According to PBE0-D3(BJ)/SMD//B3LYP-D4 with no outer waters and a literature proton hydration energy, the aqueous equilibrium [Ce(H2PO4)(H2O)8]³⁺ ⇌ [Ce(H2PO4)(OH)(H2O)6]²⁺ + H2O + H⁺ (ligand, in any protonation state: phosphate) (remark: the same calculation in ωB97M-V/SMD missed its lab check; the method's mean absolute error on like measurements is 4.1 log units) has a pKa at 25 °C of -6.5.
According to PBE0-D3(BJ)/SMD//B3LYP-D4 with 12 explicit outer waters, the aqueous ionization of [Sn(H2PO4)(H2O)4]⁺ to [Sn(HPO4)(H2O)3] and H⁺ accompanied by H2O loss (ligand, in any protonation state: phosphate) (remark: the same calculation in ωB97M-V/SMD missed its lab check; the method's mean absolute error on like measurements is 2.2 log units) has a pKa at 25 °C of -0.4.
At the PBE0-D3(BJ)/SMD//B3LYP-D4 with no outer waters and a literature proton hydration energy level, the reaction C3H8NO3⁺(aq) ⇌ C3H7NO3(aq) + H⁺(aq) (ligand, in any protonation state: L-serinate) (remark: the same calculation in ωB97M-V/SMD missed its lab check; the method's mean absolute error on like measurements is 3.8 log units) shows a pKa at 25 °C of 2.1.
According to DLPNO-CCSD(T)/CBS//B3LYP-D4 plus ωB97M-V/SMD solvation with no outer waters and a literature proton hydration energy, the dissociation C4H5NO2 ⇌ C4H4NO2⁻ + H⁺ in water (ligand, in any protonation state: succinimidate) (remark: the same calculation in ωB97M-V/SMD missed its lab check; the method's mean absolute error on like measurements is 3.2 log units) has a pKa at 25 °C of 12.8.
According to PBE0-D3(BJ)/SMD//B3LYP-D4 with no outer waters and a literature proton hydration energy, the dissociation C2H2O4 ⇌ C2HO4⁻ + H⁺ in water (ligand, in any protonation state: oxalate) (remark: the same calculation in ωB97M-V/SMD missed its lab check; the method's mean absolute error on like measurements is 3.8 log units) has a pKa at 25 °C of 0.2.
At the PBE0-D3(BJ)/SMD//B3LYP-D4 with no outer waters and a literature proton hydration energy level, the aqueous equilibrium [Fe(NO3)(H2O)5]²⁺ ⇌ [Fe(NO3)(OH)(H2O)4]⁺ + H⁺ (ligand, in any protonation state: nitrate) (remark: the same calculation in ωB97M-V/SMD missed its lab check; the method's mean absolute error on like measurements is 4.1 log units; a structure keeps a stray imaginary mode) shows a pKa at 25 °C of -3.9.
According to ωB97M-V/SMD//B3LYP-D4 with 12 explicit outer waters, the aqueous equilibrium [Ge(C2H3O2)(OH)3(H2O)] ⇌ [Ge(C2H3O2)(OH)4]⁻ + H⁺ (ligand, in any protonation state: acetate) (remark: this method missed its lab check; the method's mean absolute error on like measurements is 1.6 log units) has a pKa at 25 °C of 2.9 and a standard Gibbs energy of reaction at 25 °C of 16.8 kJ/mol.
At the LC-ωPBE-D3(BJ)/SMD//B3LYP-D4 with no outer waters and a literature proton hydration energy level, the aqueous equilibrium [MoO(O2)2(OH)]⁻ ⇌ [MoO2(O2)2]²⁻ + H⁺ (ligand, in any protonation state: peroxide) (remark: the same calculation in ωB97M-V/SMD missed its lab check; the method's mean absolute error on like measurements is 4.1 log units) shows a pKa at 25 °C of 14.1.
At the LC-ωPBE-D3(BJ)/SMD//B3LYP-D4 with no outer waters and a literature proton hydration energy level, the reaction [Fe(NH3)(H2O)5]²⁺ ⇌ [Fe(NH3)(OH)(H2O)3]⁺ + H2O + H⁺ in aqueous solution (remark: the same calculation in ωB97M-V/SMD missed its lab check; the method's mean absolute error on like measurements is 4.1 log units) shows a pKa at 25 °C of 9.1.
According to PBE0-D3(BJ)/SMD//B3LYP-D4 with no outer waters and a literature proton hydration energy, the formation of neutral [Al(C6H4O2)(OH)(H2O)3] and H⁺ from the [Al(C6H4O2)(H2O)4]⁺ cation in water (ligand, in any protonation state: catecholate) (remark: the same calculation in ωB97M-V/SMD missed its lab check; the method's mean absolute error on like measurements is 4.1 log units) has a pKa at 25 °C of 3.9.
At the LC-ωPBE-D3(BJ)/SMD//B3LYP-D4 with no outer waters and a literature proton hydration energy level, the aqueous equilibrium [Sc(HO2)(H2O)5]²⁺ ⇌ [Sc(HO2)(OH)(H2O)4]⁺ + H⁺ (ligand, in any protonation state: peroxide) (remark: the same calculation in ωB97M-V/SMD missed its lab check; the method's mean absolute error on like measurements is 4.1 log units) shows a pKa at 25 °C of 5.9.
At the ωB97M-V/SMD//B3LYP-D4 with 12 explicit outer waters plus a DLPNO-CCSD(T) correction found without them level, the formation of neutral [Sc(OH)3(H2O)3] and H⁺ from the [Sc(OH)2(H2O)4]⁺ cation in water (remark: the same calculation in ωB97M-V/SMD missed its lab check; the method's mean absolute error on like measurements is 1.9 log units) shows a pKa at 25 °C of 8.7.
According to LC-ωPBE-D3(BJ)/SMD//B3LYP-D4 with no outer waters and a literature proton hydration energy, the aqueous-phase deprotonation reaction [MnCl(H2O)5]²⁺ → [MnCl(OH)(H2O)4]⁺ + H⁺ (remark: the same calculation in ωB97M-V/SMD missed its lab check; the method's mean absolute error on like measurements is 4.1 log units) has a pKa at 25 °C of -5.0.
According to ωB97M-V/C-PCM//B3LYP-D4 with no outer waters and a literature proton hydration energy, the aqueous equilibrium [W(OH)4(H2O)2] ⇌ [W(OH)5(H2O)]⁻ + H⁺ (remark: the same calculation in ωB97M-V/SMD missed its lab check) has a pKa at 25 °C of 8.7.
According to PBE0-D3(BJ)/SMD//B3LYP-D4 with no outer waters and a literature proton hydration energy, the aqueous equilibrium [Cu(C2HO4)(H2O)5]⁺ ⇌ [Cu(C2O4)(H2O)4] + H2O + H⁺ (ligand, in any protonation state: oxalate) (remark: the same calculation in ωB97M-V/SMD missed its lab check; the method's mean absolute error on like measurements is 4.1 log units) has a pKa at 25 °C of -3.4.
At the r2SCAN-D4/SMD//B3LYP-D4 with no outer waters and a literature proton hydration energy level, the aqueous equilibrium [VO2Cl(H2O)3] ⇌ [VO2Cl(OH)]⁻ + 2 H2O + H⁺ (remark: the same calculation in ωB97M-V/SMD missed its lab check; the method's mean absolute error on like measurements is 4.0 log units) shows a pKa at 25 °C of -6.1.
At the PBE0-D3(BJ)/SMD//B3LYP-D4 with 12 explicit outer waters level, the dissociation of aqueous [GeF2(OH)2(H2O)2] into [GeF2(OH)3]⁻, H⁺ and H2O (remark: the same calculation in ωB97M-V/SMD missed its lab check; the method's mean absolute error on like measurements is 2.2 log units) shows a pKa at 25 °C of 0.0.
At the ωB97M-V/SMD//B3LYP-D4 with no outer waters and a literature proton hydration energy level, the aqueous ionization of [CdF(H2O)5]⁺ to [CdF(OH)(H2O)3] and H⁺ accompanied by H2O loss (remark: this method missed its lab check; the method's mean absolute error on like measurements is 4.1 log units; a structure keeps a stray imaginary mode) shows a pKa at 25 °C of 9.7 and a standard Gibbs energy of reaction at 25 °C of 55.6 kJ/mol.
At the r2SCAN-D4/SMD//B3LYP-D4 with no outer waters and a literature proton hydration energy level, the aqueous ionization of [SrCl(H2O)7]⁺ to [SrCl(OH)(H2O)5] and H⁺ accompanied by H2O loss (remark: the same calculation in ωB97M-V/SMD missed its lab check; the method's mean absolute error on like measurements is 4.0 log units) shows a pKa at 25 °C of 16.2.
At the r2SCAN-D4/SMD//B3LYP-D4 with 12 explicit outer waters level, the aqueous equilibrium [HfCl3(OH)(H2O)2] ⇌ [HfCl3(OH)2(H2O)]⁻ + H⁺ (remark: the same calculation in ωB97M-V/SMD missed its lab check; the method's mean absolute error on like measurements is 2.6 log units) shows a pKa at 25 °C of 2.4.
According to PBE0-D3(BJ)/SMD//B3LYP-D4 with no outer waters and a literature proton hydration energy, the reaction [Fe(NH3)2(H2O)4]²⁺ ⇌ [Fe(NH3)2(OH)(H2O)2]⁺ + H2O + H⁺ in aqueous solution (remark: the same calculation in ωB97M-V/SMD missed its lab check; the method's mean absolute error on like measurements is 4.1 log units) has a pKa at 25 °C of 9.2.
According to ωB97M-V/SMD//B3LYP-D4 with 12 explicit outer waters, the dissociation of aqueous [Si(C3H2O4)(C3H3O4)(OH)(H2O)2] into [Si(C3H2O4)2(OH)(H2O)]⁻, H⁺ and H2O (ligand, in any protonation state: malonate) (remark: this method missed its lab check; the method's mean absolute error on like measurements is 1.6 log units) has a pKa at 25 °C of -4.7 and a standard Gibbs energy of reaction at 25 °C of -26.8 kJ/mol.
According to ωB97M-V/SMD//B3LYP-D4 with no outer waters and a literature proton hydration energy, the dissociation CH4S ⇌ CH3S⁻ + H⁺ in water (ligand, in any protonation state: methanethiolate) (remark: this method missed its lab check; the method's mean absolute error on like measurements is 3.0 log units) has a pKa at 25 °C of 19.1 and a standard Gibbs energy of reaction at 25 °C of 108.9 kJ/mol.
According to DLPNO-CCSD(T)/CBS//B3LYP-D4 plus ωB97M-V/SMD solvation with no outer waters and a literature proton hydration energy, the dissociation of aqueous [PdCl2(H2O)2] into H⁺ and [PdCl2(OH)(H2O)]⁻ (remark: the same calculation in ωB97M-V/SMD missed its lab check; the method's mean absolute error on like measurements is 4.4 log units) has a pKa at 25 °C of 7.2.
At the ωB97M-V/SMD//B3LYP-D4 with 12 explicit outer waters level, the aqueous equilibrium [Bi(NH3)(H2O)7]³⁺ ⇌ [Bi(NH3)(OH)(H2O)4]²⁺ + 2 H2O + H⁺ (remark: this method missed its lab check; the method's mean absolute error on like measurements is 1.6 log units) shows a pKa at 25 °C of 4.8 and a standard Gibbs energy of reaction at 25 °C of 27.3 kJ/mol.
According to r2SCAN-D4/SMD//B3LYP-D4 with no outer waters and a literature proton hydration energy, the aqueous-phase deprotonation [Ga(NH3)(H2O)5]³⁺ → [Ga(NH3)(OH)(H2O)4]²⁺ + H⁺ (remark: the same calculation in ωB97M-V/SMD missed its lab check; the method's mean absolute error on like measurements is 4.0 log units) has a pKa at 25 °C of -3.2.
At the r2SCAN-D4/SMD//B3LYP-D4 with no outer waters and a literature proton hydration energy level, the dissociation of aqueous [Co(SO4)(H2O)5] into H⁺ and [Co(SO4)(OH)(H2O)4]⁻ (ligand, in any protonation state: sulfate) (remark: the same calculation in ωB97M-V/SMD missed its lab check; the method's mean absolute error on like measurements is 4.0 log units) shows a pKa at 25 °C of 11.4.
At the ωB97M-V/SMD//B3LYP-D4 with 12 explicit outer waters level, the dissociation of aqueous [Ru(OH)3(H2O)3] into H⁺ and [Ru(OH)4(H2O)2]⁻ (remark: this method missed its lab check; the method's mean absolute error on like measurements is 1.6 log units) shows a pKa at 25 °C of 7.8 and a standard Gibbs energy of reaction at 25 °C of 44.5 kJ/mol.
At the DLPNO-CCSD(T)/CBS//B3LYP-D4 plus ωB97M-V/SMD solvation with no outer waters and a literature proton hydration energy level, H2O uptake by the [Ge(HO2)(OH)4]⁻ anion in aqueous solution yielding the [Ge(HO2)(OH)5]²⁻ dianion and H⁺ (ligand, in any protonation state: peroxide) (remark: the same calculation in ωB97M-V/SMD missed its lab check; the method's mean absolute error on like measurements is 4.4 log units) shows a pKa at 25 °C of 22.0.
According to PBE0-D3(BJ)/SMD//B3LYP-D4 with 12 explicit outer waters, the aqueous equilibrium C4H4O5²⁻ ⇌ C4H3O5³⁻ + H⁺ (ligand, in any protonation state: L-malate) (remark: the method's mean absolute error on like measurements is 1.6 log units) has a pKa at 25 °C of 14.0.
At the ωB97M-V/C-PCM//B3LYP-D4 with no outer waters and a literature proton hydration energy level, the aqueous-phase deprotonation reaction [Fe(CH3N5)(OH)(H2O)4]²⁺ → [Fe(CH3N5)(OH)2(H2O)3]⁺ + H⁺ (ligand, in any protonation state: 5-aminotetrazolate) (remark: the same calculation in ωB97M-V/SMD missed its lab check) shows a pKa at 25 °C of -3.9.
At the PBE0-D3(BJ)/SMD//B3LYP-D4 with 12 explicit outer waters level, the formation of neutral [Co(OH)3(H2O)3] and H⁺ from the [Co(OH)2(H2O)4]⁺ cation in water (remark: the same calculation in ωB97M-V/SMD missed its lab check; the method's mean absolute error on like measurements is 2.2 log units) shows a pKa at 25 °C of 4.3.